crystal; case; functional; remark; Maxwellian electron-impact ionization rate coefficient at Te = 2 eV [m³/s]; Maxwellian electron-impact ionization rate coefficient at Te = 3 eV [m³/s]; Maxwellian electron-impact ionization rate coefficient at Te = 5 eV [m³/s]; Maxwellian electron-impact ionization rate coefficient at Te = 10 eV [m³/s]
gaseous PH2(NH2); name: aminophosphine; binary-encounter-Bethe (BEB) theory on Hartree-Fock orbitals with an ωB97M-V threshold; not checked against measurements; 2.3e-16; 1.8e-15; 1.1e-14; 5.1e-14
gaseous PdF3; name: palladium trifluoride; binary-encounter-Bethe (BEB) theory on Hartree-Fock orbitals with an ωB97M-V threshold; "not checked against measurements; its ionization threshold is unsure; Hartree-Fock's electronic state may differ from DFT's"; 1.5e-17; 2.6e-16; 3.1e-15; 2.6e-14
gaseous CH2ClCH2Cl; name: 1,2-dichloroethane; binary-encounter-Bethe (BEB) theory on Hartree-Fock orbitals with an ωB97M-V threshold; not checked against measurements; 1.6e-16; 1.6e-15; 1.3e-14; 7.2e-14
gaseous SiClBr2; name: dibromochlorosilyl radical; binary-encounter-Bethe (BEB) theory on Hartree-Fock orbitals with an ωB97M-V threshold; not checked against measurements; 3.7e-16; 3.1e-15; 2e-14; 1e-13
gaseous Al(OH2); name: aquaaluminium; binary-encounter-Bethe (BEB) theory on Hartree-Fock orbitals with an ωB97M-V threshold; "not checked against measurements; a structure keeps a stray imaginary mode"; 5.6e-15; 1.7e-14; 4.7e-14; 1.2e-13
gaseous Hf(SiH3)Cl3; name: trichloro(silyl)hafnium; binary-encounter-Bethe (BEB) theory on Hartree-Fock orbitals with an ωB97M-V threshold; "not checked against measurements; Hartree-Fock's electronic state may differ from DFT's"; 3.2e-16; 3e-15; 2.2e-14; 1.2e-13
gaseous PCl2(NEtMe); name: dichloro(ethylmethylamino)phosphine; binary-encounter-Bethe (BEB) theory on Hartree-Fock orbitals with an ωB97M-V threshold; not checked against measurements; 4.2e-16; 3.5e-15; 2.4e-14; 1.3e-13
gaseous HfMe; name: methylhafnium; binary-encounter-Bethe (BEB) theory on Hartree-Fock orbitals with an ωB97M-V threshold; "not checked against measurements; its ionization threshold is unsure; Hartree-Fock's electronic state may differ from DFT's"; 2e-15; 8.7e-15; 3.2e-14; 1.1e-13
gaseous MoOCl(NH2); name: amidochlorooxomolybdenum; binary-encounter-Bethe (BEB) theory on Hartree-Fock orbitals with an ωB97M-V threshold; "not checked against measurements; Hartree-Fock's electronic state may differ from DFT's; a ground state's spin is unsure"; 2.4e-16; 1.9e-15; 1.3e-14; 7.2e-14
gaseous Ga(NMe2)2; name: bis(dimethylamido)gallium; binary-encounter-Bethe (BEB) theory on Hartree-Fock orbitals with an ωB97M-V threshold; not checked against measurements; 7.6e-16; 4.7e-15; 2.6e-14; 1.3e-13
gaseous OF2; name: oxygen difluoride; binary-encounter-Bethe (BEB) theory on Hartree-Fock orbitals with an ωB97M-V threshold; not checked against measurements; 8.5e-18; 1.2e-16; 1.4e-15; 1.2e-14
gaseous VBr4; name: vanadium tetrabromide; binary-encounter-Bethe (BEB) theory on Hartree-Fock orbitals with an ωB97M-V threshold; "not checked against measurements; its ionization threshold is unsure; Hartree-Fock's electronic state may differ from DFT's"; 5.1e-16; 4.2e-15; 2.8e-14; 1.4e-13